[r²SCAN] Cu₃Al(101̄0) surface (P6₃/mmc), thickness t = 8.9 Å: γ_surf = 1.49 J m⁻²
[r2SCAN+SOC] ordered Zr₀.₈Ti₀.₂N(110) surface (I4/m), thickness t = 5.0 Å (remark: doubtful: it includes the strain energy of another functional's geometry): γ_surf = 2.31 J m⁻²
[r2SCAN+SOC] Pt₂Sn₃(101̄1) surface (R3̄c), thickness t = 8.3 Å (remark: doubtful: it includes the strain energy of another functional's geometry): γ_surf = 1.02 J m⁻²
[vdW-DF2] CaZn3Ge2 (C2/m), (100) surface, 7.2 Å film (remark: doubtful: it includes the strain energy of another functional's geometry): γ_surf = 0.86 J m⁻²
[r2SCAN+SOC] SrSnS2F (P4/nmm), (100) surface, 5.8 Å film: γ_surf = 0.61 J m⁻²
[r²SCAN] RuNiSi(001) surface (Pnma), thickness t = 10.4 Å: γ_surf = 2.72 J m⁻²
[HSE06] Ni₅Ge(010) surface (Cmmm), thickness t = 15.5 Å (remark: doubtful: it includes the strain energy of another functional's geometry): γ_surf = 2.21 J m⁻²
[r²SCAN] MgGa₂SiAs₄(100) surface (I4̄2m), thickness t = 14.4 Å: γ_surf = 1.30 J m⁻²